Simulation summary

The reaction [C4H9S]* + HfCp(NMe2)3 → NMe2* + [C4H9S]Hf(C5H5)(NMe2)2 (HfCp(NMe2)3 = (cyclopentadienyl)tris(dimethylamido)hafnium) at a full inhibitor layer of butanethiol (bound by BuSH → C4H9S* + ½ H2; 6.1 per nm²), less one molecule per cell, on clean W(110) (supercell area 1.48 nm², p_gas = 10 Pa) was studied in transition-state theory on r2SCAN+rVV10 (remark: not checked against measurements; from a constrained structure, not a true saddle; the final products' energy is unknown; the reference layer relaxed to a lower form; with estimated vibrations), where its lg(r_net / s⁻¹) per site, competing pathways excluded, T = 150 °C equals -88.4, its lg(r_net / s⁻¹) per site, competing pathways excluded, T = 250 °C equals -72.9 and its lg(r_net / s⁻¹) per site, competing pathways excluded, T = 350 °C equals -62.3. The reaction GaCl3 → GaCl2* + Cl* at a full inhibitor layer of (dimethylamino)trimethylsilane (bound by SiMe3(NMe2) + H* → SiC3H9* + C2H7N; 2.5 per nm²) on amorphous HfO2 with 6.7 OH per nm² (1.19 nm² cell, gas at 10 Pa) was studied in transition-state theory on r2SCAN+rVV10 (remark: not checked against measurements; one patch of a glass that a learned potential made; the product can fall back, so it assumes a further step that takes 1 s; with estimated vibrations), where its lg(r_net / s⁻¹) per site, competing pathways excluded, T = 250 °C equals -11.7 and its lg(r_net / s⁻¹) per site, competing pathways excluded, T = 350 °C equals -9.8.